DFT (r2SCAN) run on Gd4PdO7 (space group C2/m) finished: formation energy = -3.2 eV per atom
DFT (r2SCAN) run on Zr3TiN5 (space group Cmcm, orthorhombic) finished: formation energy = -1.8 eV per atom